Within GGA-PBEsol, a monolayer of NbOCl2 isostructural with NbOI2 (at +2% strain along the metal-oxygen chain axis with the other axis held, in a form with the cell's two metals shifted opposite ways, on the polar form's lattice) (remark: not checked against measurements) is found to have an energy change on going from the polar form to this one of 17.22 meV per 8-atom cell.